crystal & symmetry & functional & formation energy [eV/atom] \\
\hline
triclinic RbAlGe3O8 & P-1, #2 & r2SCAN+rVV10 & -2.21 \\
Li2Zn3Al3 & F-43m & r²SCAN & 0.07 \\
tetragonal MgNi2GaH & P4/mmm, #123 & r²SCAN & -0.31 \\
trigonal BaCa2F6 & P-3m1, #164 & HSE06 & -4.02 \\
hexagonal LuNi2Al3 & P6/mmm, #191 & r²SCAN & -0.68 \\
Ni2ZrTe2 & I-42d & r²SCAN & -0.65 \\
rhombohedral MgPdF6 & R-3, #148 & r²SCAN & -2.36 \\
monoclinic TlMoCl6 & Cm, #8 & HSE06 & -0.96 \\
LiIO4 & P21212 & r²SCAN & -0.65 \\
monoclinic Ba2CuO2I2 & C2/m, #12 & r2SCAN+rVV10 & -1.94 \\
trigonal BaFe3TiO7 & P312, #149 & r2SCAN+U & -2.32 \\
tetragonal thallium(I) orthovanadate (Tl3VO4) & I-42m, #121 & r²SCAN & -1.59 \\